Calculated properties

rev-vdW-DF2 run on *MoF2 → *MoF + *F on Mo(110) predosed with carbon to 10.7 atoms nm⁻², 1.12 nm² cell (remark: this method missed its lab check on clean surfaces' barriers; the surface itself rearranges; the layer rearranges into a lower form than its reference; the layer has a lower arrangement that the search missed; the layer rearranges into a higher form than its reference, and a lower one may exist; may include a further rebuilding of the surface; the saddle is mainly another motion than the bond's breaking) finished: Ea,rev (from separately adsorbed products) = 0.10 eV